First-principles data

formula; theory; remark; adsorption energy (in its physisorption well, negative if bound) [eV]
one H2 molecule on free-standing pristine graphene; r2SCAN+rVV10; r2SCAN+rVV10 missed its lab check on the few such cases measured; -0.047